TASK run on monoclinic SnCl4 (space group P21/c) finished: theoretical direct–fundamental bandgap difference (TASK) = 0.00 eV